First-principles data

Calculations on the (110) ordered RuGe0.2Si0.8 surface in #123 (4.1 Å thin film) with AM05 yield an E_vac − E_F of 4.7 eV.

Calculations on the (100) Cs2OsCl5Br surface in #107 (14.6 Å thin film) with HSE12s yield a theoretical VBM–CBM gap of 1.6 eV.

With HISS, we obtain for a vanadium-on-W substitution (next to 5 S and 1 Te) in a sheet of ordered WS1.5Te0.5 (substituted fraction x = 1/12) (remark: doubtful) an electron affinity (EA) of 5.6 eV.

Calculations on a two-dimensional structure of ordered Hf0.5Zr0.5SSe in #12 (3L) with HSE03 yield a theoretical smallest direct gap of 1.312 eV and a reciprocal of the direction-averaged inverse hole effective mass of 0.229 m_0.

Calculations on Ra2LaOsO6 in Fm-3m with DFT-PBEsol (remark: not the ground state) yield a C44 of 40.27 GPa, a largest local spin magnetic moment μ_spin of 1.406 μB, an isotropic Poisson ratio (VRH) of 0.316, a speed of sound (longitudinal, polycrystalline) of 4.830 km/s, a polycrystalline transverse sound velocity of 2.505 km/s and a Debye temperature (elastic) of 331.7 K.

Calculations on IrSiTe in P21/c with DFT-HSE06 yield a theoretical VBM–CBM gap of 1.6 eV.

Calculations on ordered LaTe0.75S0.25 in #166 with DFT-r2SCAN yield a volume of 32 A^3/atom.

With DFT-r2SCAN, we obtain for Au2Cu3AgIn8 in P1 an electronic density of states near the Fermi level (within about 0.4 eV) of 0.350 states/eV per atom and a ΔE_mix vs. C2/m AuAg2In4 and C2/m AuCu2In4 of 8.702 meV atom⁻¹.

With DFT-HSE06, we obtain for Sn3Ge6Si14P in #1 (far configuration) (remark: doubtful: it includes the strain energy of another functional's geometry) a defect pairing energy (negative when pairing is favourable) of 0.631 eV.

Calculations on the (100) surface of CuGa2AsTe2 in I-4m2 (8.3 Å film) with DFT-r2SCAN yield an average nearest-neighbor distance ⟨d_NN⟩ of 2.495 Å, a slab thickness between the outermost nuclei of 6.916 Å and a shortest interatomic distance d_min of 2.375 Å.

With TM, we obtain for a neutral Au vacancy in MgYAu2 in P4/mmm (32-atom cell) an electronic density of states near the Fermi level (within about 0.4 eV) of 0.547 states/eV per atom.

Calculations on the (100) surface of Ga2AsSb in Pmn21 (10.4 Å film) with DFT-HSE06 yield a theoretical smallest direct gap of 1.217 eV. In experiments on bulk GaAs0.5Sb0.5 (alloy, F-43m), the band gap is 0.81 eV.

Calculations on the (100) GdPd2Si surface in #62 (7.3 Å thin film) with DFT-HSE06 (remark: doubtful: it includes the strain energy of another functional's geometry) yield an E_surf of 1.6 J m-2.

With DFT-HSE06, we obtain for V(Te)^0 (site 2 of 2) in ordered W0.5Mo0.5STe in #164 (48-site supercell) a theoretical energy of the lowest unoccupied state relative to the highest occupied state of 0.000 eV.

With DFT-PBEsol, we obtain for V(Pt)^0 in Co3Pt in #139 (32-atom simulation cell, Co-rich chemical potentials) (remark: doubtful: it relaxed to a cell whose proportions differ from the given one's by over 8%) a formation energy of 2.4 eV.

Calculations on Se(Te) in ZnSb2Te in #160 (substituted fraction x = 1/7) with BEEF-vdW yield a substitutional energy of -0.4 eV.

Calculations on Sn(Ga)^0 in La5Ga2Sn in #140 (32-atom simulation cell, with respect to the elemental phases) with SevenNet-0 (machine-learned potential) yield a formation energy of -0.6 eV.

Calculations on LaHfSbO6 in #149 with DFT-PBEsol yield a formation energy per atom of -2.8 eV/atom.

Calculations on the (010) surface of Sr2CaP4 in Fdd2 (4.3 Å film) with DFT-PBEsol yield an electron affinity (EA) of 1.8 eV.

With DFT-r2SCAN, we obtain for the (100) TiRuAgAl surface in #119 (7.5 Å thin film) an electronic density of states near the Fermi level (within about 0.2 eV) of 0.509 states/eV per atom.

With DFT-r2SCAN, we obtain for CuCdAlTe3 in #8 a volume of 30 A^3/atom.

With DFT-HSE06, we obtain for the (001) pyroxene-type BiGaO3 surface (5.0 Å thin film) a theoretical VBM–CBM gap of 3.6 eV.

With DFT-r2SCAN, we obtain for the (001) Ca4IrCu surface in #15 (8.0 Å thin film) an E_vac − E_F of 2.7 eV.

Calculations on MgHg2Te3 in #9 with r2SCAN+D3(BJ) yield a volume of 34 A^3/atom.